DFT results

Within HSE06@PBE, SnPtS2Se2 (space group C2/m, no. 12) is found to have a calculated band-gap energy of 0.81 eV.
Within HSE03, the (11-20) surface of AlBN2 (space group R3m) (4.3 Å film) is found to have a calculated band-gap energy of 1.92 eV.
LaScBiAlO6 (space group R3, no. 146) was studied in GW (G0W0@PBE), where its calculated band-gap energy equals 3.62 eV.
the SrAg2(110) surface (space group Imma, no. 74) (4.1 Å thin film) was studied in DFT-PBE, where its calculated band-gap energy equals 0.00 eV.
the LaSi2NbO8(100) surface (space group I-4m2, no. 119) (7.0 Å thin film) was studied in PBE0@PBE, where its calculated band-gap energy equals 5.14 eV.
Within DFT-PBEsol, the ordered Sn0.25Si0.25Ge0.5(11-20) surface (space group R3m, no. 160) (4.1 Å thick hydrogen-passivated film) is found to have a calculated band-gap energy of 1.83 eV.
BAlIn2Sb2As2 (space group Amm2, no. 38) was studied in DFT-PBEsol, where its calculated band-gap energy equals 0.00 eV.
As measured, bulk PbO (α-PbO litharge, tetragonal, P4/nmm) has a band gap of 1.92 eV. Within rev-vdW-DF2, a sheet of α-PbO (space group P4/nmm) (3 layers) is found to have a calculated band-gap energy of 1.71 eV.
When bulk CrSi2 (P6222) is measured, the band gap is 0.3 eV (approximate value). The (0001) surface of CrSi2 (space group P6422) (12.6 Å film) was studied in DFT-HSE06 (remark: doubtful), where its calculated band-gap energy equals 0.56 eV.
Within DFT-HSE06, the MgZn2S3(11-20) surface (space group P3m1, no. 156) (3.9 Å thin film) is found to have a calculated band-gap energy of 4.06 eV.
In experiments on PtAs2 (Pa-3), the band gap is 0.55 eV. Within DFT-HSE06, sperrylite (platinum diarsenide) is found to have a calculated band-gap energy of 0.60 eV.
A two-dimensional crystal of Sn3S2Se4 (space group C2/m, no. 12) (1-layer slab) was studied in PBE+D3(BJ), where its calculated band-gap energy equals 0.79 eV.